Calculated properties

Task: estimate the LDA result for W2Pt (space group Fm-3m) (in the unit cell of W2Ni).
Answer: near-Fermi-level density of states (DOS, window half-width ≈ 0.2 eV) 0.795 states/eV per atom and average Fermi velocity 6.139 10⁵ m/s

Task: estimate the r²SCAN result for CoPdNi2Si8 (space group Cm) (+0.8% biaxial strain in the (010) plane).
Answer: unit cell dimension a 12.88 Å, b-axis lattice constant 3.801 Å, c 6.751 Å, density 5.166 g/cm^3, mean NN distance 2.327 Å and d_min(Si–first shell) 2.303 Å